DFT results

r2SCAN run on ScCuGa2 [Cmcm], (001) surface, 9.5 Å film finished: nearest-neighbor distance averaged over all atoms = 2.560 angstrom, film thickness (nucleus to nucleus) = 8.719 angstrom, shortest interatomic contact = 2.455 angstrom
r2SCAN run on (0 1 0)-oriented orthorhombic Sr2Ir2CuSi3 surface [Amm2], 10.5 Å film finished: nearest-neighbor distance averaged over all atoms = 2.554 angstrom, film thickness (nucleus to nucleus) = 9.154 angstrom, shortest interatomic contact = 2.329 angstrom
r2SCAN run on (1 1 0)-oriented tetragonal RhPtNiAl3 surface [P4mm], 8.3 Å film finished: nearest-neighbor distance averaged over all atoms = 2.494 angstrom, film thickness (nucleus to nucleus) = 6.494 angstrom, shortest interatomic contact = 2.367 angstrom
HSE06 run on Sr2LuNbO6 [P21/c], (010) surface, 8.7 Å film finished: nearest-neighbor distance averaged over all atoms = 2.060 angstrom, film thickness (nucleus to nucleus) = 7.787 angstrom, shortest interatomic contact = 1.832 angstrom
PBEsol run on (1 0 0)-oriented monoclinic FePdNi4 surface [C2/m], 15.1 Å film finished: nearest-neighbor distance averaged over all atoms = 2.441 angstrom, film thickness (nucleus to nucleus) = 13.65 angstrom, shortest interatomic contact = 2.360 angstrom
r2SCAN run on InGa2Te4 [I-42m], (101) surface, 16.3 Å film finished: nearest-neighbor distance averaged over all atoms = 2.665 angstrom, film thickness (nucleus to nucleus) = 15.23 angstrom, shortest interatomic contact = 2.612 angstrom
r2SCAN run on Sc2NiAg [P4/mmm], (110) surface, 9.0 Å film finished: nearest-neighbor distance averaged over all atoms = 2.621 angstrom, film thickness (nucleus to nucleus) = 6.939 angstrom, shortest interatomic contact = 2.504 angstrom
r2SCAN run on HfTiSi4 [Pmma], (110) surface, 7.6 Å film finished: nearest-neighbor distance averaged over all atoms = 2.468 angstrom, film thickness (nucleus to nucleus) = 6.760 angstrom, shortest interatomic contact = 2.325 angstrom